Calculated properties

## wurtzite aluminum nitride (space group P6₃mc, #186), N-site S, charge 0, spin 1/2, about Cs symmetry, nucleus: S with 4 Al at 2.21 to 2.31 Å, part of the defect, 2.31 Å from the atom with the most spin
r2SCAN on HSE06 geometries results
quadrupole coupling eQVzz/h of ³³S: 1.41 MHz
net spin on the atom (in its Voronoi cell): 0.000 electrons